formula; case; method; remark; TS energy vs. gas-phase reactant [eV]
AlHI2* → AlHI* + I* on Mo(110); -; optB88-vdW//rev-vdW-DF2; the same calculation in rev-vdW-DF2 missed its lab check; -3.90
the reaction Ru(EtCp)(dmpd)* → Ru(dmpd)* + (EtCp)* on Ru(0001) precovered with 5.0 H per nm²; 1.59 nm² cell, dmpd: 2,4-dimethylpentadienyl; optB88-vdW//rev-vdW-DF2; "the same calculation in rev-vdW-DF2 missed its lab check on clean surfaces' barriers; the search may have missed a lower arrangement of the layer; any barrier to entering the layer is left out; DFT didn't follow the whole path; the saddle is mainly another motion than the bond's breaking"; -0.31
O2(ad) → 2 O(ad) on Rh(111) (EtCp precoverage: 1.9 nm⁻²); surface cell area 1.57 nm²; rev-vdW-DF2; "this method missed its lab check on clean surfaces' barriers; any barrier to entering the layer is left out"; -1.90